Computed values

| compound | space group | case | functional | result |
|---|---|---|---|---|
| SnSi₄Ge₅ | I-4 | +1.6% uniaxial deformation along [001] | r²SCAN | a-axis lattice constant 8.892 Å; length of lattice vector c 5.746 Å; theoretical density 4.343 g/cm^3; mean nearest-neighbour (NN) spacing 2.429 Å; minimum first-shell distance around Si 2.404 Å; maximum first-shell bond length around silicon 2.428 Å |
| AlPt | R-3m | - | PBEsol | density of states N(E) averaged over approximately EF ± 0.2 eV 0.269 states/eV per atom; mean Fermi velocity ⟨vF⟩ 9.693 10⁵ m/s |